crystal	symmetry	case	theory	remark	result
TaW2	No. 69	+2.4% uniaxial strain along [001]	PBE	-	N(E) within ~0.2 eV of E_F 0.450 states/eV per atom; mean Fermi velocity ⟨v_F⟩ 7.635 10⁵ m/s
cubic LaAlO3	Pm-3m	+1.5% shear strain between [110] and [001]	PBE	-	mean nearest-neighbor separation 2.064 Å; shortest bond length from O to its first coordination sphere 1.908 Å; largest O–ligand distance in the first coordination shell 1.909 Å
NaNbS2	No. 194	-1.2% biaxial strain in the (10-10) plane	PBE	-	elastic strain energy 3.060 meV atom⁻¹; mean in-plane stress (negative in compression) -2.061 GPa
CN2Nb6	No. 164	-	MACE-MPA-0 (machine-learned potential)	without LO-TO splitting	ω_max(Γ) 593 cm⁻¹